{"compound": "Ni_n (n = 4) on bare rutile-phase TiO2(110)", "system": "lowest heaped or upright form", "method": "r2SCAN+rVV10", "remark": "depends on the slab's thickness", "closest Ni···Ni contact within the cluster [Å]": 2.23, "minimum distance to surface O atoms [Å]": 1.95, "Σq_Bader over the cluster atoms [e]": 1.28, "total Hirshfeld spin moment of the cluster [Bohr magnetons]": 3.2, "cluster adhesion energy referenced to the unrelaxed gas-phase cluster in its supported shape (positive means bound) [eV]": 5.80}